First-principles data

Formula; Space group; Functional; dω/dP of the highest-frequency phonon [cm-1/GPa]; Grueneisen coefficient of the highest-lying vibrational mode; Smallest Gruneisen parameter of phonon modes at 50 cm-1 and above; Bulk modulus [GPa]
PtNa2Se2; Cmc21, #36; r²SCAN; 8.6; 1.32; 0.62; 35